Compound	Symmetry	System	Functional	Result
ordered TiNCl0.5Br0.5	-	two-dimensional structure, on the lattice of Zr2N2ClBr	GGA-PBE	mean nearest-neighbour distance 2.188 angstrom; height difference Δz between the highest and lowest atoms 5.778 angstrom; average Ti-site bond length (4 nearest neighbors) 2.075 angstrom
ordered Sn$_{0.5}$Si$_{2.5}$Ge$_2$C	Pm, monoclinic	-	GGA-PBEsol	lattice parameter a 7.395 angstrom; lattice parameter b 3.054 angstrom; c-axis length 9.377 angstrom; ρ 4.511 g cm⁻³; mean nearest-neighbour distance 2.155 angstrom; β angle of the conventional unit cell 94.26 deg